Calculated properties

Compound; Symmetry; System; Method; Remark; Result
wurtzite AlN; P63mc; Hf on Al's site next to Hf on Al's site, charge 0, spin 1, about Cs symmetry, nucleus: N with 2 Al at 1.80 to 1.85 Å and 2 Hf at 2.06 Å, 2.06 Å from the atom with the most spin; r2SCAN on HSE06 geometries; "the ground state is unsure; in a test radical the isotropic part was over 25% off the all-electron value"; "isotropic ¹⁴N hfcc 3.10 MHz; nitrogen-14 anisotropic hyperfine parameter (A∥ − a)/2 1.20 MHz"
single Sb_N substitution in the top atomic plane of the N-terminated (101̄1) surface of ε-TaN; -; Sb does not stay on-site when relaxed; RPBE on rescaled rev-vdW-DF2 geometries; "the same calculation in rev-vdW-DF2 missed its lab check on pure metals; metastable, as the impurity lies lower away from the site"; "N→Sb substitution energy, Sb from gaseous SbH₃ minus 3/2 H₂, N to gaseous NH₃ minus 3/2 H₂ -0.69 eV; solute segregation energy (zero at the corresponding site 4.8 Å deep, negative where this site is more stable) -8.78 eV"